Calculated properties

| formula | space group | functional | shortest bond length from Rh to its first coordination sphere [Å] | distance from rhodium to the furthest atom in its first coordination sphere [Å] |
|---|---|---|---|---|
| monoclinic Rh₄Co₄W | Cm, #8 | PBEsol | 2.526 | 2.665 |